Simulation summary

| crystal | symmetry | functional | result |
|---|---|---|---|
| orthorhombic AgAuO4Pd | Imma | r2SCAN meta-GGA | E_hull 100 meV per atom; cohesive energy of the solid 3.35 eV per atom; ρ_calc 8.45 g/cc; formation energy with SOC -0.253 eV per atom |
| rhombohedral Ca17Sr2 | R-3m | r2SCAN meta-GGA | magnetic moment on the strontium atom 0.05 μB |
| orthorhombic LiMg3O11P3 | Pnma | r2SCAN meta-GGA | single-crystal elastic constant C44 52.2 GPa; single-crystal elastic constant C55 55.8 GPa; single-crystal elastic constant C66 66.0 GPa |
| tetragonal GaHfS | P4/nmm | r2SCAN meta-GGA | Ga 4s orbital occupancy per atom 1.0; mean energy of the filled gallium 4s states measured from the Fermi level -6.43 eV; Ga 4p orbital occupancy per atom 2.2; mean energy of the filled gallium 4p states measured from the Fermi level -3.10 eV; Hf 5d orbital occupancy per atom 2.9; S 3p orbital occupancy per atom 4.6 |